LAK on r2SCAN geometries predicts that an O atom (bonded to 2 In and 1 Ga; 2.55 Å from the defect) at an O vacancy (charge +2; the missing O was bonded to 2 In, 1 Ga and 1 Zn; nearest metals In at 2.3 Å, Zn at 2.3 Å, In at 2.9 Å, Ga at 2.9 Å and Ga at 3.4 Å) in amorphous In-Ga-Zn oxide (In:Ga:Zn = 2:3:1) (remark: such values missed their lab check; a learned potential made the glass) has an oxygen-17 quadrupolar coupling C_Q of -2.78 MHz.
r2SCAN on HSE06 geometries predicts that the (Zr<sub>Hf</sub> + N<sub>i</sub>) complex in monoclinic HfO<sub>2</sub> in P2<sub>1</sub>/c (charge 0, spin 1/2, about C1 symmetry, nucleus: O with 1 N at 1.38 Å, 2 Hf at 2.16 to 2.22 Å and 1 Zr at 2.32 Å, 1.38 Å from the atom with the most spin) (remark: this charge is never the stable one; in a test radical the isotropic part was over 25% off the all-electron value) has an isotropic ¹⁷O hyperfine constant A<sub>iso</sub> of -32.4 MHz and a ¹⁷O anisotropic hfi parameter (A∥ − a)/2 of -35.8 MHz.
HSE06 on r2SCAN+rVV10 geometries predicts that Sr-doped polar orthorhombic Hf<sub>0.5</sub>Zr<sub>0.5</sub>O<sub>2</sub> (Pca2₁) with Sr on 3.12% of cation sites and charge-compensating vacancies on 1.56% of O sites ((111) film at +1% biaxial strain, one quasi-random Zr16Hf15SrO63 cell, lowest unconstrained path found for polarization reversal in 32 formula units) (remark: not checked against measurements) has an energy barrier for polarization reversal of 33.0 meV per formula unit.
GGA-PBEsol predicts that the band of the antisymmetric N-H stretch of weakly hydrogen-bonded NH2 bonded to Hf and Si (one mode per cell) at the reacting site before the step N-H* + N-HfCl3* → (N)2HfCl2* + HCl (earlier: HfCl4 binds at N-H and loses Cl as HCl) on (0001) face of beta-Si<sub>3</sub>N<sub>4</sub> carrying 6.0 NH<sub>2</sub> sites and 6.0 NH sites per nm² (1.5 nm² cell) (remark: not checked against measurements; rough, from few k-points) has an integrated IR absorption intensity per cell, summed over both in-plane polarisations of 140 km/mol.
PBEsol (partly with r2SCAN force constants) + T-matrix and Boltzmann transport gives a C<sub>i</sub> center in cubic GaAs (neutral, 2 unpaired electrons) (remark: the same calculation in r2SCAN missed its lab check; leaves out scattering by the defect's spin or reorientation; from a small supercell, whose images affect the defect strongly) a lattice thermal conductivity at 300 K for a defect concentration of 1 × 10¹⁷ cm⁻³ of 35.9 W/mK, a lattice thermal conductivity at 300 K for a defect concentration of 1 × 10¹⁸ cm⁻³ of 35.4 W/mK, a 300 K lattice thermal conductivity at a defect density of 1E19 cm-3 of 31.8 W/mK, a κ<sub>ph</sub> (T = 300 K, N<sub>def</sub> = 1 × 10²⁰ cm⁻³) of 20.9 W/mK and a lattice thermal conductivity at 300 K for a defect concentration of 1 × 10²¹ cm⁻³ of 9.45 W/mK.
r2SCAN+rVV10 predicts that the band of the Si-O stretch of OH bonded to Si (mixed with the bend of OH bonded to Si; motion of the slab's own bonds; the lower in wavenumber of 2 such; 3 modes per cell) at the reacting site after the step O-MoOCl3* + H → O-MoOCl2* + HCl (earlier: MoOCl4 binds at O-H and loses Cl as HCl) on α-cristobalite SiO<sub>2</sub>(101) slab bearing 4.9 single silanols (≡Si-OH) per square nanometer of surface (1.6 nm² cell) (remark: such values missed their lab check in r2SCAN+rVV10; the product may have lower forms) has a harmonic vibrational frequency (intensity-weighted average) of 897 1/cm and a harmonic band position after H → D exchange of 850 1/cm.
r2SCAN on HSE06 geometries gives a Sn<sub>P</sub> center in zincblende GaP in F-43m (charge 0, spin 1/2, about C1 symmetry, nucleus: P with 4 Ga at 2.36 to 2.38 Å, 3.82 Å from the atom with the most spin) a net spin within the atom's Voronoi cell of 0.054 electrons.
r2SCAN ΔSCF on r2SCAN+rVV10 geometries predicts that a surface Pd atom (bonded to H and 9 Pd; level with the adsorbate-free surface's top heavy atom; one of 3 alike) beside adsorbed atomic H on bare Pd(111) (coverage 0.95 per nm²) has a Pd 3d5/2 BE (vs. E<sub>F</sub>, one-point calibration to experiment) of 335.06 eV, a ΔE<sub>B</sub>(Pd 3d5/2) relative to the substrate line of -0.02 eV, a Pd 3d5/2 core-level shift excluding final-state screening, relative to the same line of the substrate of -0.30 eV and a final-state component of the Pd 3d5/2 CLS (referenced to the substrate line) of 0.28 eV.
r2SCAN+rVV10 gives a shorted capacitor of tetragonal (P4mm) PbZr0.5Ti0.5O3 (001) between O-ended IrO2(101) electrodes (11 cation planes thick, ending in (Zr,Ti)O2, ordered alloy, rutile IrO2 strained to fit the film, abrupt single-domain model) (remark: not checked against measurements) a mean out-of-plane polar cation–anion displacement δ<sub>z</sub> in the bulk crystal of 0.42 Å.
rev-vdW-DF2 gives two WSSe layers stacked halfway between AbA BcB and AbA CaC, the top one S-W-Se and the bottom one Se-W-S from below (under a vertical pressure of 4 GPa, sites lettered from the bottom, anions in capitals) (remark: not checked against measurements; sensitive to the choice of valence shells) an enthalpy relative to AbA BcB stacking of 40.35 meV per unit cell and a vdW gap d<sub>vdW</sub> (atomic plane to atomic plane) of 2.789 Å.
r2SCAN meta-GGA predicts that the F-43m GaP host with scandium incorporated at 3.12% of the gallium lattice positions (7.7×10²⁰ cm⁻³) (periodic array of neutral dopants, at the undoped r2SCAN lattice) (remark: not checked against measurements) has a mean normal strain (ε<sub>xx</sub> + ε<sub>yy</sub> + ε<sub>zz</sub>)/3 on freeing the cell of 0.313 %, a linear lattice dilation per unit dopant density of 4.05 Å3 and a theoretical ΔE<sub>g</sub> from dopant-induced strain only of 0.016 eV.
harmonic transition-state theory on rev-vdW-DF2 gives the reaction Al(C<sub>2</sub>H<sub>5</sub>)F<sub>2</sub>* → Al(C<sub>2</sub>H<sub>5</sub>)F* + F* on Al-terminated D023-ZrAl<sub>3</sub>(110) (remark: this method missed its lab check on barriers) a log10(k<sub>f</sub>/s⁻¹) at 200 °C of 8.3, a log10(k<sub>f</sub>/s⁻¹) at 300 °C of 9.2, a log10(k<sub>f</sub>/s⁻¹) at 400 °C of 9.8, a log10 of the backward rate constant in site⁻¹ s⁻¹ at 300 °C and unit coverages of 10.9 and a reactive sticking coefficient at 300 °C (log10) of 0.0.
HSE06 on r2SCAN+rVV10 geometries gives (Zn, Ti)-codoped w-AlN with Zn on 8.33% and Ti on 8.33% of cation sites ((0001) film at +2% biaxial strain, one quasi-random Al40Zn4Ti4N48 cell, uniform polarization reversal through the layered hexagonal structure) (remark: not checked against measurements) an energy barrier for polarization reversal of 222.1 meV per formula unit.
LAK on r2SCAN geometries predicts that an O atom (neighbours Ga at 1.86 Å (which has 4 O), In at 2.11 Å (5 O), In at 2.11 Å (5 O); 2.7 Å from the defect) at an O vacancy holding two H (charge 0; as two H on metals; the missing O was bonded to 2 In, 1 Ga and 1 Zn; nearest metals In at 2.0 Å, Ga at 2.3 Å, Zn at 2.6 Å, In at 2.6 Å and Zn at 3.5 Å) in low-density a-InGaZnO<sub>4</sub> model with ρ = 4.75 g·cm⁻³ (remark: such values missed their lab check; a learned potential made the glass; includes a lasting rearrangement of the glass) has an oxygen-17 quadrupolar coupling C_Q of 4.98 MHz and a quadrupole asymmetry parameter η of 0.57.
HISS gives C on O's site with added H near the interface of amorphous HfO2 on amorphous InGaZnO4 (0.9 Å into the amorphous InGaZnO4 from interface 1) (remark: one site in one model; one charge is only metastable; the glass itself may hold the carrier; includes a wider rearrangement of the stack; the same calculation in HSE06 missed its lab check) a (+1/0) charge transition level above the a-InGaZnO<sub>4</sub> VBM of 4.31 eV.
ωB97M-V//ωB97X-D3(BJ) gives the reactant complex of the gas-phase reaction Zr(N(CH3)2)4 + C6H5OH → Zr(OC6H5)(N(CH3)2)3 + HN(CH3)2 (singlet; second reactant: a molecular model of a phenolic hydroxyl; surface modeled: an oxidised carbon mask, or a resist) (remark: not checked against measurements) an enthalpy at 298 K with respect to the infinitely separated reactants of -45.1 kJ mol⁻¹.